DFT results

r2SCAN gives La3Ir3Zn2 in Cmcm a Re(ε) at 633 nm of 3.3 and an Im(ε) at 633 nm of 24. r2SCAN gives YPt3Si in P4mm a Re(ε) at 633 nm of -8.0 and an Im(ε) at 633 nm of 22.